Calculated properties

| compound | symmetry | system | observed | method | remark | result |
|---|---|---|---|---|---|---|
| vanadium titanium silicide (VTiSi4) | No. 12 | - | - | PET-MAD-S 1.6 (machine-learned potential) | - | E_form -0.4 eV atom⁻¹ |
| Al6P2As3Sb | No. 8 | (010) slab, 18.2 Å slab | - | SCAN | - | ionization potential (IP) 5.3 eV |
| Al2AsPO8 | No. 82 | V_Al^0, 24-atom host supercell, chemical potentials taken from the elemental phases | - | RPBE | doubtful: it includes the strain energy of another functional's geometry | formation energy 12.4 eV |
| yttrium scandium nitride (Y2Sc3N5) | No. 12 | - | - | r2SCAN meta-GGA | - | computed energy band gap 0.4 eV |
| Ti-Zn-Rh compound Ti2Zn5Rh | No. 139 | - | - | PET-OMAD-S (machine-learned potential) | - | atomic volume 14 Å3/atom |
| cobalt palladium germanide (CoPdGe2) | No. 31 | (100) slab, 6.8 Å slab | - | r2SCAN meta-GGA | doubtful: it includes the strain energy of another functional's geometry | surface energy σ 1.5 J/m² |
| zinc cadmium telluride (Zn3CdTe4) | No. 215 | - | - | DFT (PBEsol) | - | atomic volume 30 Å3/atom |
| SnSi3 | Pmma | (100) surface, 7.9 Å film, hydrogen-capped | - | r2SCAN meta-GGA | - | computed energy band gap 1.2 eV |
| AlAgSSe | No. 9 | (010) slab, 12.2 Å slab | - | DFT (PBEsol) | - | average nearest-neighbor distance ⟨dNN⟩ 2.349 angstrom; distance between the top and bottom atomic planes of the slab 11.35 angstrom; shortest interatomic contact 2.245 angstrom |
| ferroelectric TaLiO3 | No. 161 | (11-20) slab, 10.3 Å slab | bulk TaLiO3 (R3c): band gap 4.7 eV | DFT (PBE) | - | computed energy band gap 3.6 eV |
| zinc-blende SnC | No. 216 | Al_Sn, substituted fraction x = 1/16 | - | r2SCAN meta-GGA | - | ΔE_sub -0.9 eV |
| BiSbSe2Te | No. 12 | ultrathin sheet, 1L nanosheet | - | PBE+D3(BJ) | - | average nearest-neighbor distance ⟨dNN⟩ 2.880 angstrom; thickness d from the bottommost to the topmost atom 7.285 angstrom; cell length a 4.139 angstrom; b-axis lattice constant 7.188 angstrom |
| RbSO2F | No. 11 | H_O, 25% H-doped | - | DFT (PBEsol) | doubtful | total spin moment per cell 0.200 μ_B; maximum site-projected spin moment 0.043 μ_B |
| CrSiTe3 | - | Cr_Si^0 in a sheet, 30-atom simulation cell | - | HSE06 hybrid DFT | - | total spin moment per cell 20 μ_B; maximum site-projected spin moment 3.469 μ_B |
| GaAlAsBi | No. 160 | (11-20) slab, 8.6 Å slab | - | PBE+D3(BJ) | - | E_vac − E_CBM 3.9 eV |
| GaB2As3 | No. 44 | - | - | PET-MAD-S 1.6+D3(BJ) (machine-learned potential) | - | atomic volume 16 Å3/atom |